When the Ga_Sn defect in cubic Ca6SnO8 (space group Fm-3m) (1 out of 4) is calculated with DFT-r2SCAN, the total spin magnetic moment of the cell is 0.999 μ_B and the highest spin moment of any atom is 0.128 μ_B.